SiO2 on Si0.75Ge0.25(001) pseudomorphic to Si, Si dangling bond (backed by two Si and one Ge, a centre of the Pb family) near the interface, 0.9 Å into the Si0.75Ge0.25 from interface 1, total charge 0, reaction: Si• + NH3 → Si-NH2 + H by LC-ωPBE (remark: one path at one site in one model; the bonds that change differ from those named; the released atom ends up bonded, not free; may include a change elsewhere in the stack; not checked against measurements) → ETS − E(DB⁰) − E(NH3, gas) 0.96 eV
SiO2 on Si(110), Si dangling bond (backed by three Si, a centre of the Pb family) near the interface, 0.9 Å into the Si from interface 1, total charge 0, reaction: Si• + NH3 → Si-NH2 + H by HISS (remark: one path at one site in one model; the released atom ends up bonded, not free; an end point may not be fully relaxed; more than one step, with one saddle converged; not checked against measurements) → ETS − E(DB⁰) − E(NH3, gas) 1.33 eV